Simulation summary

ordered Cd0.5Zn0.5Se in P-4m2, #115 was studied in PBEsol, where its unit cell dimension a equals 4.124 angstrom, its lattice parameter c equals 5.921 angstrom, its mass density equals 5.535 g/cm^3 and its ⟨dNN⟩ equals 2.500 angstrom.